- BaF₂(111) covered by Ca₂Si(100), coincidence cell 2: r2SCAN+rVV10 interface separation energy 0.492 J/m2, closest atomic contact across the interface 2.16 Å, dipole-induced potential shift at the interface 1.02 eV
- TiN(001) on TaN-ended Ta2N(11−21) (ε-Fe2N structure): r2SCAN+rVV10 work of interfacial separation per unit area 3.39 J/m2, metal–substrate work of adhesion W_a (not exceeding 2σ_metal) 3.39 J/m2, contact angle (CA) 25.6 degrees, interfacial distance 2.07 Å